First-principles data

(11-20)-oriented InSnSb surface [R3m, #160], 4.2 Å film / HSE / work function φ: 4.55 eV
(110)-oriented Hf5Zn surface [P4/mmm, #123], 6.7 Å film / GGA-PBEsol / work function φ: 4.17 eV